Computed values

Within GGA-PBEsol, a neutral scandium-site vacancy (VSc) (next to 2 As and 4 Te) in Sc4AsTe4 (C2/m) (27-site supercell, all Δμ = 0 relative to the elemental phases) is found to have a defect formation energy of 3.21 eV.
Within r2SCAN+D3(BJ)-ATM+SOC, a neutral In-on-Sb antisite (next to 1 Al and 3 In) in In3Al2AsSb4 (C2) (30-atom cell, from the pure elements) (remark: doubtful: it includes the strain energy of another functional's geometry) is found to have a defect formation energy of 1.87 eV.
A neutral Al-on-Sb antisite (site 1 of 3) in In2Al3Sb5 (I-4m2) (30-atom cell, from the pure elements) was studied in r2SCAN+rVV10, where its defect formation energy equals 2.81 eV.
Neutral interstitial antimony (Sb_{i}) in In2PSb (Pm) (24-site supercell, all Δμ = 0 relative to the elemental phases) was studied in r²SCAN, where its defect formation energy equals 2.81 eV.
Within PET-MAD-S 1.6 (machine-learned potential), a neutral gallium-site vacancy (VGa) (site 3 of 3) in Sr2ZnGa4Ge3 (P-4m2) (30-site supercell, all Δμ = 0 relative to the elemental phases) is found to have a defect formation energy of 0.59 eV.
Within GGA-PBEsol, a neutral phosphorus-site vacancy (VP) (next to 2 Nb and 4 W) in TaNb2WP4 (Pmm2) (32-site supercell, all Δμ = 0 relative to the elemental phases) is found to have a defect formation energy of 3.87 eV.
A neutral silicon-site vacancy (VSi) (site 5 of 11) in Ge4Si11C (Cm) (32-site supercell, all Δμ = 0 relative to the elemental phases) was studied in r²SCAN (remark: doubtful: it includes the strain energy of another functional's geometry), where its defect formation energy equals 2.98 eV.
A neutral Hf-on-Sc antisite in ScHf2Pt2 (P4/mbm) (30-atom cell, from the pure elements) was studied in r²SCAN, where its defect formation energy equals 0.32 eV.
Within r2SCAN+D3(BJ), a neutral tellurium-site vacancy (VTe) (site 5 of 6) in HfZrPtTe6 (P3m1) (36-site supercell, all Δμ = 0 relative to the elemental phases) is found to have a defect formation energy of 1.89 eV.
Within DFT-LDA, a neutral oxygen interstitial defect (O_{i}) in In7GaP4As4 (Pmm2) (32-site supercell, all Δμ = 0 relative to the elemental phases) (remark: doubtful: it includes the strain energy of another functional's geometry) is found to have a defect formation energy of -1.77 eV.
Within GGA-PBEsol, a neutral Sb vacancy (site 1 of 5) in Bi5Sb7 (Cm) (36-atom cell, Bi-rich) (remark: doubtful) is found to have a defect formation energy of 1.43 eV.
Within GGA-PBEsol, a neutral bismuth-on-antimony antisite defect (BiSb) in K4Ag2SbBi (Amm2) (32-site supercell, all Δμ = 0 relative to the elemental phases) is found to have a defect formation energy of 0.29 eV.
Within r²SCAN, a neutral titanium-site vacancy (VTi) (next to 3 Ti, 12 Zn and 1 Zr) in ZrTi3Zn8 (P3m1) (36-site supercell, all Δμ = 0 relative to the elemental phases) is found to have a defect formation energy of 2.57 eV.
Within PET-OMat-S (machine-learned potential), a neutral arsenic-on-palladium antisite defect (AsPd) (12-fold site) in MgPd7As2Te2 (I4/mmm) (24-site supercell, all Δμ = 0 relative to the elemental phases) is found to have a defect formation energy of 0.34 eV.
A neutral S vacancy (site 1 of 4) in HgZn4S4Se (Cm) (30-atom cell, from the pure elements) was studied in PET-OMat-S (machine-learned potential), where its defect formation energy equals 3.39 eV.
Within HSE, a neutral Mn-on-Ca antisite in CaMn2NAs (Cmcm) (30-atom cell, from the pure elements) (remark: doubtful: it includes the strain energy of another functional's geometry) is found to have a defect formation energy of 2.54 eV.